## calcite-type FeBO3, start: r²SCAN
G0W0 from r2SCAN results
G₀W₀(r²SCAN) bandgap: 3.26 eV
smallest same-spin direct gap from G0W0 on top of r²SCAN: 3.27 eV
exchange splitting of the conduction band minimum from G0W0 on top of r2SCAN: 0.00 eV
energy separation between the spin-up and spin-down valence band maxima in single-shot GW starting from r2SCAN: 0.00 eV